HfTi3CrN4 (Cm) | r2SCAN meta-GGA | density ρ: 7.361 g cm⁻³ | ⟨d<sub>NN</sub>⟩: 2.040 Å | a: 9.401 Å | b: 4.335 Å | lattice constant c: 6.644 Å | ∠(a, c) of the conventional cell: 134.2 deg
In<sub>2</sub>Si<sub>2</sub>O<sub>7</sub> (indium disilicate) (Fd-3m, No. 227) | rSCAN | m<sub>e</sub>*: 0.30 m_0
Lu<sub>2</sub>O<sub>2</sub>Se (lutetium oxyselenide) (P6<sub>3</sub>/mmc, No. 194), (11-20) facet, film thickness 5.6 Å | HSE06 hybrid DFT | ionisation energy: 5.6 eV
MgTiCu<sub>4</sub> (P4/mmm, No. 123), neutral titanium vacancy (V<sub>Ti</sub>), 24-atom supercell, referenced to the pure elements | BLYP (remark: doubtful: it includes the strain energy of another functional's geometry) | formation enthalpy: 1.4 eV
Ca<sub>2</sub>MnI<sub>6</sub>, two-dimensional (2D) nanosheet | HLE16 | ionisation energy: 8.2 eV
AgHg<sub>2</sub>BSe<sub>4</sub> (I-4, No. 82), substitutional antimony on the mercury site (Sb<sub>Hg</sub>) (site 1 of 2), sublattice concentration 1/8 | N12 | calculated occupied-unoccupied gap: 0.000 eV
Nb<sub>3</sub>In (P4/mmm, No. 123), (110) facet, film thickness 4.8 Å | r2SCAN meta-GGA | E<sub>vac</sub> − E<sub>F</sub>: 4.6 eV
Th3P4-type La<sub>3</sub>Te<sub>4</sub>, substitutional bromine on the tellurium site (Br<sub>Te</sub>), sublattice concentration 1/16 | GGA-PBEsol | electronic DOS in a window of about ±0.4 eV centered on the Fermi energy: 0.748 states/eV per atom
ordered Ga<sub>0.8</sub>Al<sub>0.2</sub>As (I-4, No. 82), substitutional beryllium on the aluminum site (Be<sub>Al</sub>), sublattice concentration 1/4 | PET-OMat-S+D3(BJ) (machine-learned potential) | substitutional energy: 0.6 eV
La<sub>2</sub>Pt<sub>8</sub>P (Cm, No. 8), neutral platinum vacancy (V<sub>Pt</sub>) (site 1 of 5), 33-atom supercell, referenced to the pure elements | r2SCAN meta-GGA | formation enthalpy: 1.4 eV
W<sub>2</sub>Ir<sub>3</sub>Zn (P4/mmm, No. 123), neutral iridium vacancy (V<sub>Ir</sub>) (next to 4 Ir, 4 W and 4 Zn), calculated in a cell of 24 atoms | r2SCAN meta-GGA | mean radial shift ⟨Δr⟩ of the defect's first neighbours (negative if inward): -0.019 Å | maximum host-atom displacement: 0.070 Å
Mg2Pt5Sb (Pbam), neutral Pt vacancy (site 2 of 3), 32-atom cell, from the pure elements | BEEF-vdW (remark: doubtful: it includes the strain energy of another functional's geometry) | formation enthalpy: 0.9 eV
Ag4CuIn (Cm), neutral Cu-on-Ag antisite (next to 8 Ag and 4 In), 36-atom cell | GGA-PBEsol | electronic DOS in a window of about ±0.4 eV centered on the Fermi energy: 0.288 states/eV per atom
Ge<sub>3</sub>SiC (C2/m, No. 12) | DFT-LDA | electronic DOS in a window of about ±0.4 eV centered on the Fermi energy: 0.079 states/eV per atom
Y<sub>2</sub>Cr<sub>2</sub>C<sub>3</sub> (C2/m, No. 12), (010) facet, film thickness 5.0 Å | r2SCAN meta-GGA | surface energy γ: 2.2 J m⁻²
TiSnPt<sub>2</sub>S<sub>8</sub> (P2/m, No. 10), substitutional rhodium on the platinum site (Rh<sub>Pt</sub>) (site 1 of 2), sublattice concentration 1/4 | SOGGA (remark: doubtful: it includes the strain energy of another functional's geometry) | substitutional energy: 0.3 eV
Sn<sub>3</sub>O<sub>4</sub> (tritin tetroxide) (Pbam, No. 55), (100) facet, film thickness 18.2 Å | SCAN+rVV10 (remark: doubtful: it includes the strain energy of another functional's geometry) | surface energy γ: 0.4 J m⁻²
CaYPt2 (P4/mmm), neutral Pt-on-Y antisite, 32-atom cell | HSE06 hybrid DFT | electronic DOS in a window of about ±0.4 eV centered on the Fermi energy: 0.315 states/eV per atom
Ga3Al2As4Sb (Cm), (010) surface, 4.1 Å film | HSE12s | conduction band minimum below the vacuum level: 3.5 eV
K<sub>2</sub>Cd<sub>2</sub>STe<sub>2</sub> (C2/m, No. 12) | r2SCAN meta-GGA | a: 14.69 Å | b: 4.556 Å | lattice constant c: 8.261 Å
Mg5Sb (Cmmm), Mn substituting for Mg (site 2 of 3), 1 in 30 | GGA-PBEsol | electronic DOS in a window of about ±0.4 eV centered on the Fermi energy: 0.423 states/eV per atom | spin polarisation of the electronic states near the Fermi level: -4.50 % | total spin moment per cell: 3.59 μ_B | highest spin magnetic moment among all atomic sites: 3.755 μ_B
BaHgAsF (P4/nmm, No. 129), (100) facet, film thickness 4.4 Å | GGA-PBEsol | calculated E<sub>gap</sub>: 0.6 eV
ordered Hf<sub>1.5</sub>Zr<sub>0.5</sub>NbN<sub>3</sub> (P-6m2, No. 187), neutral hafnium antisite on the zirconium site (Hf<sub>Zr</sub>), calculated in a cell of 48 atoms | GGA-PBEsol | electronic DOS in a window of about ±0.4 eV centered on the Fermi energy: 0.334 states/eV per atom
VPt<sub>3</sub>Zn<sub>2</sub>, (110)-oriented film, ~8 Å slab cut parallel to the {110} planes of the tetragonal parent structure | HSE06 hybrid DFT | E<sub>vac</sub> − E<sub>F</sub>: 4.8 eV
Y<sub>2</sub>Cu<sub>7</sub>Al (P-4m2, No. 115), substitutional iron on the copper site (Fe<sub>Cu</sub>) (site 2 of 5), sublattice concentration 1/28 | r²SCAN+rVV10 (remark: doubtful) | total spin moment per cell: 2.26 μ_B
HfTi<sub>2</sub>SiO<sub>8</sub> (Cmm2, No. 35) | DFT-LDA | directionally averaged hole effective mass (harmonic mean): 2.138 m_0
NaLuSe<sub>2</sub> (R-3m, No. 166), (11-20) facet, film thickness 6.0 Å | sX-LDA | calculated E<sub>gap</sub>: 1.9 eV
V2WSi6 (C222), neutral V-on-Si antisite (10-fold site), 36-atom cell | rev-vdW-DF2 | electronic DOS in a window of about ±0.4 eV centered on the Fermi energy: 0.423 states/eV per atom
Fe5As (Cmmm), (010) surface, 17.8 Å film | GGA-PBEsol | electronic DOS in a window of about ±0.2 eV centered on the Fermi energy: 0.920 states/eV per atom | spin polarisation of the electronic states near the Fermi level: -5.74 % | highest spin magnetic moment among all atomic sites: 2.625 μ_B
PdSO4 (C2/c), V substituting for S, 1 in 8 | HSE06 hybrid DFT | calculated largest spacing between adjacent energy levels near the Fermi level: 2.132 eV | calculated occupied-unoccupied gap: 0.572 eV | total spin moment per cell: 1 μ_B | highest spin magnetic moment among all atomic sites: 0.244 μ_B
LaScZn<sub>2</sub> (P4/mmm, No. 123), neutral oxygen interstitial (O<sub>i</sub>), calculated in a cell of 32 atoms | DFT-LDA | electronic DOS in a window of about ±0.4 eV centered on the Fermi energy: 0.873 states/eV per atom
Hf5CN4 (C2/m) | r2SCAN meta-GGA | shortest interatomic distance: 2.231 Å